Calculated properties

Calculations on ZnRh2Ba (space group R-3m) with DFT (r2SCAN) yield a bulk resistivity × MFP, c direction of 203.6 10⁻¹⁶ Ω m².

With DFT (r2SCAN), we obtain for Al3Cu2Y (space group P6/mmm) a bulk resistivity × MFP, c direction of 22.65 10⁻¹⁶ Ω m².

With DFT (PBEsol), we obtain for PtAgMo (space group I4mm) (lattice fixed to that of MoRhPt) a bulk resistivity × MFP, c direction of 13.77 10⁻¹⁶ Ω m².

With DFT (PBEsol), we obtain for ZrRhPt (space group P63/mmc) (on the lattice of TiRhPt) a bulk resistivity × MFP, c direction of 9.673 10⁻¹⁶ Ω m².

Calculations on AuNbTa (space group P4/nmm) (lattice fixed to that of TaNbPd) with DFT (r2SCAN) yield a bulk resistivity × MFP, c direction of 13.23 10⁻¹⁶ Ω m².

Calculations on Ta3Pd2Zn (space group P4mm) with DFT (PBEsol) yield a bulk resistivity × MFP, c direction of 25.08 10⁻¹⁶ Ω m².

With DFT (r2SCAN), we obtain for PdIrY2C (space group P4/mmm) a bulk resistivity × MFP, c direction of 8.457 10⁻¹⁶ Ω m².

With DFT (PBEsol), we obtain for Hf2ZrInC (space group P4/mmm) (on the lattice of Hf2TiInC) a bulk resistivity × MFP, c direction of 25.87 10⁻¹⁶ Ω m².

Calculations on AgCd3Ba2 (space group R-3m) with DFT (r2SCAN) yield a bulk resistivity × MFP, c direction of 17.84 10⁻¹⁶ Ω m².

With DFT (r2SCAN), we obtain for InAuPd2 (space group P4/mmm) a bulk resistivity × MFP, c direction of 19.15 10⁻¹⁶ Ω m².

Calculations on CuSrGe2Si (space group I4mm) with DFT (PBEsol) yield a bulk resistivity × MFP, c direction of 57.75 10⁻¹⁶ Ω m².

With DFT (r2SCAN), we obtain for AgInSn (space group R-3m) (on the lattice of AgAuSn) a bulk resistivity × MFP, c direction of 9.950 10⁻¹⁶ Ω m².

Calculations on PtIr5 (space group P4/mmm) with DFT (r2SCAN) yield a bulk resistivity × MFP, c direction of 5.766 10⁻¹⁶ Ω m².

With DFT (r2SCAN), we obtain for SnLaO (space group P4/nmm) a bulk resistivity × MFP, c direction of 148.1 10⁻¹⁶ Ω m².

Calculations on ZrSe (space group P63/mmc) with DFT (PBEsol) yield a bulk resistivity × MFP, c direction of 22.33 10⁻¹⁶ Ω m².

Calculations on BaCu2BP (space group I4mm) (on the lattice of BaIr2BP) with DFT (PBEsol) yield a bulk resistivity × MFP, c direction of 34.67 10⁻¹⁶ Ω m².

Calculations on Al2ZnPtLa (space group I4mm) (lattice fixed to that of SrPtZnAl2) with DFT (PBEsol) yield a bulk resistivity × MFP, c direction of 20.47 10⁻¹⁶ Ω m².

With DFT (PBEsol), we obtain for ScAlSi (space group I4/mmm) (on the lattice of ScAlGe) a bulk resistivity × MFP, c direction of 14.36 10⁻¹⁶ Ω m².

With DFT (r2SCAN), we obtain for PdTe (space group P42/mmc) a bulk resistivity × MFP, c direction of 42.59 10⁻¹⁶ Ω m².

With DFT (r2SCAN), we obtain for HfZrN2 (space group R-3m) (lattice fixed to that of YHfN2) a bulk resistivity × MFP, c direction of 11.13 10⁻¹⁶ Ω m².

Calculations on VTiB4 (space group P6/mmm) ((1+1) SL) with DFT (r2SCAN) yield a bulk resistivity × MFP, c direction of 10.41 10⁻¹⁶ Ω m².

With DFT (PBEsol), we obtain for PtCaAs (space group P-6m2) a bulk resistivity × MFP, c direction of 20.88 10⁻¹⁶ Ω m².

Calculations on LaRuCoB2 (space group I-4m2) with DFT (r2SCAN) yield a bulk resistivity × MFP, c direction of 31.73 10⁻¹⁶ Ω m².

Calculations on CuIrRu (space group P4/nmm) with DFT (r2SCAN) yield a bulk resistivity × MFP, c direction of 12.31 10⁻¹⁶ Ω m².